Compound	System	Method	Remark	Result
SiO2 (amorphous, dried, strained and exposed Si, free OH: 1.4/nm²)	C atom (in C5H5Mg; bonded to H, 2 C and Mg; one of 5 alike) of reacted MgCp2 (split into C5H5Mg (on O) and C5H5 (on Si)), surface coverage 0.69 nm⁻²	r2SCAN ΔSCF on r2SCAN+rVV10 geometries	its lab check passed, but had no case like this; one small patch, and a learned potential made the glass; the surface is metastable, as it has a lower form; other products may be lower	C 1s core-electron binding energy (CEBE) from the adsorbate-free substrate's vacuum level on a scale anchored to one measured line 290.25 eV
adsorbate-free Ru(0001)	C atom (bonded to H and 2 C; one of 2 alike) of intact adsorbed aniline, surface coverage 0.99 nm⁻²	r2SCAN ΔSCF on r2SCAN+rVV10 geometries	its lab check passed, but had no case like this	C 1s binding energy (referenced to the Fermi level, calibrated to one measured line) 284.65 eV